Computed values

optB88-vdW run on tetragonal LaPd4In2 [I4/mmm] finished: calculated energy gap = 0.0 eV
HSE run on (010) monoclinic Hf2Se3 surface [C2/c], d_slab = 5.6 Å finished: calculated energy gap = 0.0 eV
HSE12 run on (100) tetragonal MgIrGe surface [P4/nmm], d_slab = 12.2 Å finished: calculated energy gap = 0.0 eV
HSE run on monoclinic SrGe2I6 [C2/m], 2D slab, 2L finished: calculated energy gap = 3.0 eV
HSE06+D3(BJ) run on monoclinic HfTeSe4 [P2/m], 2D slab, 2L finished: calculated energy gap = 1.4 eV
HSE run on Au4CuGa [Cmmm], (010) surface, 10.9 Å film finished: calculated energy gap = 0.0 eV
MS0 run on (100) tetragonal ScIn2AlN4 surface [I-4], d_slab = 12.0 Å finished: calculated energy gap = 0.3 eV
TASK run on tetragonal Au2ZnAt4 [I-42m] finished: calculated energy gap = 1.0 eV
GGA-PBEsol run on Y3ScIn4, slab cut parallel to the (110) plane, ~10 Å thick finished: calculated energy gap = 0.0 eV
HSE run on hexagonal CaZnPH [P63mc] finished: calculated energy gap = 1.7 eV
CAM-B3LYP run on tetragonal Ga2S2Te [I41md] finished: calculated energy gap = 5.9 eV
HSE run on (110) tetragonal Y2CoZn surface [P4/mmm], d_slab = 7.2 Å finished: calculated energy gap = 0.0 eV
r2SCAN+D3(BJ)+SOC run on tetragonal CeCu2Si2 [I4/mmm] finished: calculated energy gap = 0.0 eV; vs measured: band gap = 0 eV (a metal, no gap)
r²SCAN run on (110) orthorhombic Pd3Te2 surface [Cmcm], d_slab = 3.7 Å finished: calculated energy gap = 0.0 eV
HSE run on Zn4SSePoTe [I-4] finished: calculated energy gap = 1.5 eV
r²SCAN run on (101) tetragonal Mg5Zn4Al4 surface [I4/m], d_slab = 3.8 Å finished: calculated energy gap = 0.0 eV